| Crystal | Symmetry | Functional | Result |
|---|---|---|---|
| Tm2Cr2C3 | C2/m | DFT-r2SCAN | V/N 13 Å³ per atom |
| trigonal Li₃NdSb₂ | #164 | DFT-HSE06 | equilibrium electron-hole pair density of the undoped crystal at room temperature 2.2e+18 cm^-3; equilibrium electron-hole pair density of the undoped crystal at 600 K 1.2e+19 cm^-3; equilibrium electron-hole pair density of the undoped crystal at 900 K 3e+19 cm^-3 |
| orthorhombic Mg₁₀Si₃O₁₄F₄ | #58 | DFT-HSE06 | ε∞ 2.63; refraction index 1.62; birefringence 0.009; reflectance R (hν < Eg) 0.056; electronic part of the polarisability (αel) 25.5 Å³ per formula unit |
| NbO(PO4) | P4/n | DFT-r2SCAN | ε∞ 3.81; ε_ion 7.29; refraction index 1.95; birefringence 0.029; reflectance R (hν < Eg) 0.104; electronic part of the polarisability (αel) 9.77 Å³ per formula unit |
| akimotoite (MgSiO₃) | - | DFT-r2SCAN | % change in a per 1% change in cell volume 0.28; percentage change in lattice constant c for a volume change of 1% 0.43 |
| triclinic KSn(SO₄)F | #2 | DFT-r2SCAN | average on-site force constant of K 41 N/m; average on-site force constant of Sn 147 N/m; average on-site force constant of S 1202 N/m; average on-site force constant of O 337 N/m; average on-site force constant of F 84 N/m |
| trirutile FeTa₂O₆ | - | r2SCAN+U | % change in a per 1% change in cell volume 0.38; percentage change in lattice constant c for a volume change of 1% 0.25 |
| rhombohedral NdAl₃(BO₃)₄ | - | DFT-r2SCAN | vibrational free energy at 50 K 108 meV/atom; vibrational free energy at 100 K 107 meV/atom; vibrational free energy at 200 K 103 meV/atom; vibrational free energy at 298 K 93 meV/atom; vibrational free energy at 600 K 35 meV/atom; vibrational free energy at 1000 K -91 meV/atom |